* Mo2Ag2Cu [#107], uniaxial [001] strain of +1.6%: r2SCAN calculated band gap Eg 0.00 eV
* Zn3SSeTe [#8]: HISS+SOC calculated band gap Eg 2.42 eV
* Y2Ag2Te3Se [#8]: r2SCAN calculated band gap Eg 0.98 eV
* HfSn2SiO8 [#119]: AM05 calculated band gap Eg 2.27 eV
* Hf2N [Pnnm]: HSE12s calculated band gap Eg 0.00 eV
* SrSnSe2 [#166]: mTASK calculated band gap Eg 2.24 eV
* B5P2AsBi2 [C2]: r²SCAN+SOC calculated band gap Eg 0.94 eV
* HfNb2Mo3 [#65], with the lattice vectors of TiNb2Mo3: HSE06 calculated band gap Eg 0.00 eV